DFT results

crystal  system  method  remark  result
reaction HCOOH* + Br* → HCOO* + HBr* on Mo(110) precovered with 5.3 Br per nm²  slab cell with a surface area of 1.12 nm²  RPBE//rev-vdW-DF2  not checked against measurements; the layer rearranges into a higher form than its reference, and a lower one may exist  reaction energy E_rxn, non-interacting separate adsorbates 0.68 eV
surface reaction CH2C(C)CO_ads → CH2CC_ads + CO_ads over Ru(10-15)  -  RPBE//rev-vdW-DF2  not checked against measurements  reaction energy E_rxn, non-interacting separate adsorbates -1.13 eV
reaction of adsorbed cyclo[CH2CHCHCHCH2CHCHCH] with adsorbed O to adsorbed cyclo[CCHCH2CHCHCHCH2CH] and OH on Rh(111)  -  r2SCAN+rVV10//rev-vdW-DF2  not checked against measurements; the slab's lower magnetic state isn't used  reaction energy E_rxn, non-interacting separate adsorbates 0.31 eV
a-SiO2 with an OH site density of 4.1 sites/nm²  reaction [CHO2]* + Mo(CO)6 → [CHO2]Mo(CO)5* + CO at a full inhibitor layer of HCOOH (bound by HCOOH + OH* → CHO2* + H2O; 4.1 per nm²), in-plane cell area 1.45 nm²  HSE06-D3(BJ)//r2SCAN+rVV10  not checked against measurements; one patch of a glass that a learned potential made; the slab has a lower form  reaction energy to the adsorbed products, relative to the separated reactants 0.32 eV; reaction energy to the fully separated products, referenced to the separated reactants 0.52 eV
surface reaction CH2CHCH_ads → C2H2_ads + CH2_ads over Cu(111)  -  RPBE//rev-vdW-DF2  not checked against measurements  reaction energy E_rxn, non-interacting separate adsorbates 1.06 eV
the reaction PH2* → PH* + H* on Si-terminated tetragonal MoSi2(112)  -  optB88-vdW//rev-vdW-DF2  not checked against measurements  reaction energy E_rxn, non-interacting separate adsorbates -0.43 eV
reaction H2* → 2 H* on Si-terminated C54-TiSi2(111)  -  RPBE//rev-vdW-DF2  not checked against measurements  reaction energy E_rxn, non-interacting separate adsorbates -0.26 eV